Simulation summary

formula & system & functional & result \\
\hline
wurtzite aluminium nitride & scandium incorporated on the aluminum sublattice neighboring a vacancy on the aluminum sublattice, charge -2, spin 1/2, about C1 symmetry, nucleus: Al with 4 N at 1.88 to 1.90 Å, 4.6 Å from the atom with the most spin & PBEsol on HSE06 geometries & quadrupole coupling constant C_Q(²⁷Al) 2.15 MHz; Voronoi spin population of the atom 0.004 electrons \\
corundum (aluminum(III) oxide) & beryllium incorporated on the aluminum sublattice, charge +2, spin 3/2, about C3 symmetry, nucleus: Al with 6 O at 1.83 to 2.00 Å, 1.9 Å from the atom with the most spin, mean of 3 alike & HSE & quadrupole coupling constant C_Q(²⁷Al) -2.60 MHz; asymmetry parameter of the electric-field-gradient (EFG) tensor 0.05; Voronoi spin population of the atom -0.008 electrons; N_s↑ − N_s↓ in the atom's PAW sphere -0.003 electrons; integrated p spin density inside the atomic PAW sphere -0.005 electrons; d-projected spin magnetization within the atom's PAW sphere -0.001 electrons \\